formula & case & method & remark & result \\
\hline
amorphous In-Ga-Zn oxide (In:Ga:Zn = 2:3:1) & O atom (bonded to 1 In and 2 Ga; 2.46 Å from the defect) at an O vacancy with one H 4.2 Å away (charge -1; as H on metal; the missing O was bonded to 2 In and 2 Ga; the metals nearest to the vacant site are In at 1.6 Å, Zn at 1.8 Å, Ga at 1.9 Å, Ga at 3.1 Å and Ga at 3.6 Å) & LAK on r2SCAN geometries & such values missed their lab check; a learned potential made the glass; it may ionize in a larger cell; metals trap two of the electrons, and in HSE06 such forms are almost never as stable as charge +1 & electric quadrupole coupling constant C_Q of the O-17 nucleus 5.06 MHz \\
SiO2 on strained Si0.5Ge0.5(001), lattice-matched in-plane to Si & Si dangling bond (backed by two Si and one Ge, a centre of the Pb family) near the interface, 0.9 Å into the Si0.5Ge0.5 from interface 1, total charge 0, reaction: Si-F + H2O → Si-OH + HF & DFT-r2SCAN & one path at one site in one model; the reactants have a lower arrangement; not checked against measurements & Ea,fwd 0.89 eV; total-energy change from initial to final state -0.05 eV \\